First-principles data

Calculations on monoclinic Na2LaYO4 (space group C2/m, no. 12) with r2SCAN yield a shortest bond length from La to its first coordination sphere of 2.415 Å and a maximum distance from La to its first-shell neighbors of 2.437 Å.
With PBEsol, we obtain for LaBrCl2 (space group Pm) a shortest bond length from La to its first coordination sphere of 2.905 Å and a maximum distance from La to its first-shell neighbors of 3.104 Å.
With PBEsol, we obtain for monoclinic La2Pd2ZnSn (space group Pc, no. 7) a shortest bond length from La to its first coordination sphere of 2.971 Å and a maximum distance from La to its first-shell neighbors of 4.001 Å.
With PBEsol, we obtain for monoclinic LaTa3O9 (space group C2/m, no. 12) a shortest bond length from La to its first coordination sphere of 2.601 Å and a maximum distance from La to its first-shell neighbors of 2.797 Å.